Calculated properties

According to r²SCAN+rVV10, one triplet O2 molecule in phosphosilicate glass (PSG) with P:Si = 1:8 (Si32P4O74 model) (at the transition state in the bottleneck of one cell, centered 2.11 Å from the nearest atom of the unperturbed glass, shortest contact O···O 2.49 Å) (remark: the glass is a bond-switching model; the search can miss sites where the gas takes an electron or reacts) has a highest harmonic frequency from the guest-only partial Hessian of 1630 cm-1, a guest harm. vib. freq. (2nd highest, glass fixed) of 260 cm-1, a 3rd largest harmonic wavenumber of the guest species with the host immobilized of 240 cm-1, a guest harm. vib. freq. (4th highest, glass fixed) of 130 cm-1 and a guest harm. vib. freq. (5th highest, glass fixed) of 80 cm-1.

According to r²SCAN+rVV10, one CH4 molecule in organosilica glass (SiCOH) with Si:CH3 = 3:2 (model composition Si27C18O45H54) (site of lowest insertion energy in one supercell, nearest atom of the unperturbed glass 2.68 Å from its center, tightest contact H–H 2.36 Å, thermal motion neglected) (remark: the glass is a bond-switching model) has a guest harm. vib. freq. (7th highest, glass fixed) of 1320 cm-1, a guest harm. vib. freq. (8th highest, glass fixed) of 1310 cm-1, a guest harm. vib. freq. (9th highest, glass fixed) of 1300 cm-1, a guest harm. vib. freq. (10th highest, glass fixed) of 200 cm-1, a guest harm. vib. freq. (11th highest, glass fixed) of 150 cm-1 and a guest harm. vib. freq. (12th highest, glass fixed) of 140 cm-1.

At the r²SCAN+rVV10 level, one CO2 molecule in amorphous SiOCN with 11% H (modelled as Si40O40N18C10H14) (at one cell's lowest site, centred 2.66 Å from the nearest atom of the undisturbed glass, closest contact O to H 2.09 Å, at rest) (remark: the glass is a bond-switching model; for the intact gas, which may also react with the glass) shows a guest harm. vib. freq. (7th highest, glass fixed) of 100 cm-1, a guest harm. vib. freq. (8th highest, glass fixed) of 60 cm-1 and a guest harm. vib. freq. (9th highest, glass fixed) of 40 cm-1.

At the r²SCAN+rVV10 level, one Ne atom in fluorosilicate glass (SiOF) with 7% F (modelled as Si36F8O68) (at one cell's lowest site, centred 3.03 Å from the nearest atom of the undisturbed glass, closest contact Ne to F 3.03 Å, at rest) (remark: the glass is a bond-switching model) shows a highest harmonic frequency from the guest-only partial Hessian of 70 cm-1, a guest harm. vib. freq. (2nd highest, glass fixed) of 50 cm-1 and a 3rd largest harmonic wavenumber of the guest species with the host immobilized of 30 cm-1.

At the r²SCAN+rVV10 level, one CO2 molecule in ordinary-density a-SiO2 constructed with a bond-switching algorithm (site of lowest insertion energy in one supercell, nearest atom of the unperturbed glass 2.98 Å from its center, tightest contact O–O 2.85 Å, thermal motion neglected) (remark: the glass is a bond-switching model) shows a guest harm. vib. freq. (7th highest, glass fixed) of 70 cm-1 and a guest harm. vib. freq. (8th highest, glass fixed) of 50 cm-1.

At the r²SCAN+rVV10 level, one NH3 molecule in amorphous sp²-bonded BN (at one cell's lowest site, centred 2.02 Å from the nearest atom of the undisturbed glass, closest contact N to B 1.62 Å, at rest) (remark: the glass is a bond-switching model; for the intact gas, which may also react with the glass) shows a guest harm. vib. freq. (7th highest, glass fixed) of 890 cm-1, a guest harm. vib. freq. (8th highest, glass fixed) of 840 cm-1, a guest harm. vib. freq. (9th highest, glass fixed) of 500 cm-1, a guest harm. vib. freq. (10th highest, glass fixed) of 330 cm-1, a guest harm. vib. freq. (11th highest, glass fixed) of 270 cm-1 and a guest harm. vib. freq. (12th highest, glass fixed) of 250 cm-1.

At the r²SCAN+rVV10 level, one Ar atom in amorphous-phase Al2SiO5 (static, min.-energy site, 1 cell, d(center–nearest atom) = 2.56 Å in pristine glass, min. contact d(Ar···O) = 2.73 Å) (remark: a learned potential made the glass) shows a highest harmonic frequency from the guest-only partial Hessian of 200 cm-1, a guest harm. vib. freq. (2nd highest, glass fixed) of 100 cm-1 and a 3rd largest harmonic wavenumber of the guest species with the host immobilized of 60 cm-1.

According to r²SCAN+rVV10, one He atom in amorphous Zr2Al2O7 (at one cell's bottleneck, in a ring of 2 Al, 2 Zr and 4 O atoms, centred 1.61 Å from the nearest atom of the undisturbed glass, closest contact He to O 2.04 Å, at the transition state) (remark: a learned potential made the glass; bonds of the glass change) has a highest harmonic frequency from the guest-only partial Hessian of 790 cm-1 and a guest harm. vib. freq. (2nd highest, glass fixed) of 680 cm-1.